## a-SiO2 (4.1 OH/nm²), (cyclopentadienyl)trimethoxohafnium adsorbed on a full inhibitor layer of (dimethylamino)trimethylsilane (bound by SiMe3(NMe2) + H* → SiC3H9* + C2H7N; 2.8 per nm²), less one molecule per cell,, A = 1.45 nm² per cell
transition-state theory on ωB97M-V//r²SCAN+rVV10 results
remark: not checked against measurements; one patch of a glass that a learned potential made; the slab has a lower form; with estimated vibrations
Arrhenius activation energy of molecular desorption at 250 °C: 0.73 eV
log10 k_des (k_des in s⁻¹) for desorption of the intact molecule at 150 °C: 9.6
log10 k_des (k_des in s⁻¹) for desorption of the intact molecule at 250 °C: 11.3
log10 k_des (k_des in s⁻¹) for desorption of the intact molecule at 350 °C: 12.4